Simulation summary

DFT-PBEsol gives ZrTaCN(110) surface [No. 123] (slab thickness = 9.0 Å) a γ_surf of 1.7 J m⁻². PET-OMat-S (machine-learned potential) predicts that CuCa2O2Cl2(100) surface [No. 139] (slab thickness = 9.6 Å) has a γ_surf of 0.8 J m⁻². PET-OMat-S (machine-learned potential) gives Mn3CdTe4(10-10) surface [No. 164] (slab thickness = 11.0 Å) (remark: not the ground state) a γ_surf of 0.3 J m⁻². DFT-r2SCAN gives the (11-20) surface of BaAgBi [P63/mmc] (7.4 Å film) a γ_surf of 0.7 J m⁻². SevenNet-l3i5 (machine-learned potential) predicts that Al2NbTi3C2(11-20) surface [No. 156] (slab thickness = 4.6 Å) has a γ_surf of 2.3 J m⁻². DFT-PBEsol gives rock-salt PbS(110) surface (slab thickness = 14.6 Å) a γ_surf of 0.5 J m⁻². PET-OMat-S (machine-learned potential) predicts that Zn2NiPt(110) surface [No. 47] (slab thickness = 6.4 Å) has a γ_surf of 1.3 J m⁻². DFT-PBE predicts that ZnCa4O5(110) surface [No. 87] (slab thickness = 21.1 Å) has a γ_surf of 1.1 J m⁻². DFT-r2SCAN gives the (110) surface of TaRu2Al [P4/mmm] (4.4 Å film) (remark: doubtful: it includes the strain energy of another functional's geometry) a γ_surf of 2.6 J m⁻². PET-OMat-S (machine-learned potential) gives Na2KSbS4(001) surface [No. 121] (slab thickness = 7.8 Å) a γ_surf of 0.1 J m⁻². DFT-PBEsol gives RuSbS(001) surface [No. 14] (slab thickness = 5.7 Å) a γ_surf of 1.1 J m⁻². MACE-MPA-0+D3(BJ) (machine-learned potential) gives the (110) surface of NbP [I41md] (3.5 Å film) a γ_surf of 2.5 J m⁻². DFT-PBE predicts that rutile SnO2(100) surface (slab thickness = 9.7 Å) has a γ_surf of 1.1 J m⁻². DFT-r2SCAN predicts that ordered Ge0.5Si0.5O2(100) surface [No. 65] (slab thickness = 12.3 Å) has a γ_surf of 1.3 J m⁻². DFT-r2SCAN gives ordered Sc0.5Al0.5N(110) surface [No. 123] (slab thickness = 12.8 Å) (remark: doubtful: it includes the strain energy of another functional's geometry) a γ_surf of 1.0 J m⁻². PET-MAD-S 1.6 (machine-learned potential) gives Hg2K(110) surface [No. 74] (slab thickness = 6.5 Å) a γ_surf of 0.3 J m⁻². PET-MAD-S 1.6 (machine-learned potential) predicts that SnTi3(001) surface [No. 63] (slab thickness = 9.4 Å) has a γ_surf of 1.7 J m⁻². DFT-PBE predicts that ordered In0.5Ga0.5Sb(11-20) surface [No. 156] (slab thickness = 4.5 Å) has a γ_surf of 0.3 J m⁻². DFT-PBEsol gives Bi2O2Se(100) surface [No. 139] (slab thickness = 5.8 Å) a γ_surf of 0.8 J m⁻². DFT-PBEsol predicts that the (11-20) surface of BeZn2SSe2 [P3m1] (7.6 Å film) has a γ_surf of 0.3 J m⁻². PET-OMat-S (machine-learned potential) gives C11b AlCr2(100) surface (slab thickness = 7.3 Å) a γ_surf of 2.6 J m⁻². SevenNet-0+D3(BJ) (machine-learned potential) gives ordered Hf0.5Ti0.5O2(100) surface [No. 12] (slab thickness = 5.0 Å) a γ_surf of 1.2 J m⁻². MACE-MPA-0 (machine-learned potential) gives MgAgAs-type NiLuSb(110) surface (slab thickness = 10.9 Å) a γ_surf of 1.1 J m⁻². PET-OMat-S (machine-learned potential) predicts that CoRh(11-20) surface [No. 166] (slab thickness = 5.2 Å) has a γ_surf of 2.3 J m⁻². EAM (force field) predicts that MoTa(010) surface [No. 65] (slab thickness = 7.0 Å) has a γ_surf of 2.2 J m⁻². DFT-PBE gives the (100) surface of IrPtO4 [P-421m] (9.1 Å film) a γ_surf of 1.4 J m⁻². PET-OMat-S+D3(BJ) (machine-learned potential) predicts that β-HgS(110) surface (slab thickness = 10.4 Å) has a γ_surf of 0.4 J m⁻². revPBE predicts that SnPb4SeTe4(100) surface [No. 44] (slab thickness = 9.1 Å) (remark: doubtful: it includes the strain energy of another functional's geometry) has a γ_surf of 0.2 J m⁻². MACE-MPA-0 (machine-learned potential) gives MnFe2(0001) surface [No. 164] (slab thickness = 17.9 Å) (remark: not the ground state) a γ_surf of 2.8 J m⁻². DFT-PBEsol gives Al2NiRu(110) surface [No. 123] (slab thickness = 12.6 Å) a γ_surf of 2.2 J m⁻². DFT (LDA) gives GaSb(110) surface (slab thickness = 8.8 Å) (remark: doubtful: it includes the strain energy of another functional's geometry) a γ_surf of 0.7 J m⁻². PET-OMat-S+D3(BJ) (machine-learned potential) gives the (001) surface of ε-FeSi [P213] (4.4 Å film) a γ_surf of 2.9 J m⁻².